Simulation summary

| compound | theory | remark | result |
|---|---|---|---|
| Sb(01-15)/BaZrO₃(100) | r2SCAN+rVV10 with HSE06 band edges | this method failed a lab check: a barrier's change between two metals on one substrate | n-SBH 2.36 eV; p-SBH 2.32 eV |
| TiAl on BAs(001) | r2SCAN with HSE06 band edges | this method failed a lab check: a barrier's change between two contacts on one III–V crystal; this method failed a lab check: a barrier's change between two nitrides or other such compounds on Si or Ge | n-SBH 1.12 eV; p-SBH 0.642 eV |
| Pd₄Se(100)/ScF₃(110) | r2SCAN+rVV10 with HSE06 band edges | this method failed a lab check: a barrier's change between two metals on one substrate | n-SBH 2.74 eV; p-SBH 6.05 eV |
| MgCu₂(100)/MgO(100) | r2SCAN+rVV10 with HSE06 band edges | this method failed a lab check: a barrier's change between two metals on one substrate | n-SBH 2.82 eV; p-SBH 3.87 eV |
| Re(0001) on WO3(−101) (monoclinic tungsten trioxide structure) | r2SCAN+rVV10 with HSE06 band edges | - | n-SBH -0.00909 eV |
| Al(111)/MgBr₂(0001) | r2SCAN+rVV10 with HSE06 band edges | this method failed a lab check: a barrier's change between two metals on one substrate | n-SBH 1.47 eV; p-SBH 3.99 eV |
| In(110)/Ca₃Ti₂O₇(100) | r2SCAN+rVV10 with HSE06 band edges | this method failed a lab check: a barrier's change between two metals on one substrate | n-SBH 0.577 eV; p-SBH 3.46 eV |
| HfB2 on BeTe(001) | r2SCAN with HSE06 band edges | this method failed a lab check: a barrier's change between two contacts on one III–V crystal; this method failed a lab check: a barrier's change between two nitrides or other such compounds on Si or Ge | n-SBH 1.09 eV; p-SBH 1.31 eV |